{"compound": "Sn2Si3Ge3", "space_group": "#6", "method": "HISS+SOC", "SnGe3–SnSi3 mixing energy (R3m endmembers as reference) [meV atom⁻¹]": 17.83}